Within MS-B86bl, AlMgZr2 (Pmmm, no. 47) is found to have a density of states within about 0.2 eV of the Fermi level of 0.805 states/eV per atom and a mean Fermi velocity of 3.071 10⁵ m/s.
B2 RuV (Pm-3m, no. 221) (under uniaxial strain of +4.5% in the [111] direction) was studied in DFT-PBEsol, where its density of states within about 0.2 eV of the Fermi level equals 1.651 states/eV per atom, its mean Fermi velocity equals 2.940 10⁵ m/s, its energy relative to the unstrained cell equals 21.04 meV/atom and its uniaxial stress, positive in tension equals 11.30 GPa.